Simulation summary

1. bixbyite In$_{2}$O$_{3}$ in Ia$\bar{3}$, gallium-carbon pair (Ga$_{In}$–C$_{O}$), charge +3, spin 1/2, on the In site with 6 O at a mean 2.19 Å, about C1 symmetry, nucleus: In with 5 O at 2.08 to 2.29 Å, 6.24 Å from the atom with the most spin: DD-PBE0 on HSE06 geometries (remark: probably depends on the cell's size) quadrupole coupling eQVzz/h of ¹¹⁵In 219 MHz, net spin on the atom (in its Voronoi cell) 0.012 electrons